DFT results

Compound; Space group; Theory; Result
C22H30N12O8Zn; P-1, no. 2; r2SCAN+rVV10; "m_h* (8° from a) 7.9 m0; effective hole mass at 12 degrees from the direction perpendicular to the a–c plane 25 m0"
Fe2Ir6Zn; P42/mnm; r2SCAN; DOS at E_F 0.84 per eV per atom
Mn6CN; R-3; r2SCAN; DOS at E_F 0.72 per eV per atom
potassium hexafluoroyttrate; P2_1/c, no. 14; r2SCAN; "electron effective mass perpendicular to the ab plane 0.58 m0; electron effective mass m_e* along the a direction 0.59 m0; electron effective mass along b 0.60 m0"
Pb2TlNaCl8; P2/m, no. 10; r2SCAN+rVV10; "effective hole mass 15° away from the [101] direction 0.50 m0; effective hole mass 17° away from the [10−1] direction 2.0 m0; m_h* along b 3.0 m0"
Zn2Pt3Hf2; C2/m, no. 12; r2SCAN; ΔH_f -0.88 eV atom⁻¹
La3As2Te; Immm, no. 71; r2SCAN+rVV10; "ε_2^inter(3 eV) 7.9; ε_2^inter(5 eV) 9.0"
HgLaRbTe3; Cmcm, no. 63; r2SCAN+rVV10; volume per atom 37.0 Å³ per atom
Ga2Ni9Ti; P4/mmm, no. 123; r2SCAN; "real part ε_1 of the complex permittivity for 633 nm light -14; dielectric loss factor ε″ at 633 nm wavelength 29"
BiSnMg14; Amm2, no. 38; r2SCAN; "shortest Mg–Mg distance 3.13 Å; Mg–Bi nearest-neighbor distance 3.15 Å; Mg–Sn nearest-neighbor distance 3.16 Å"
CrCuTe4; P2/m, no. 10; r2SCAN+rVV10; "orbital-resolved DOS at E_F for Cu 3d (eV⁻¹ per Cu atom) 0.14; orbital-resolved DOS at E_F for Cr 3d (eV⁻¹ per Cr atom) 0.27; orbital-resolved DOS at E_F for Te 5s (eV⁻¹ per Te atom) 0.013; orbital-resolved DOS at E_F for Te 5p (eV⁻¹ per Te atom) 0.26"
VTaSe4; C2/m, no. 12; HSE06; computed bandgap energy 0.00 eV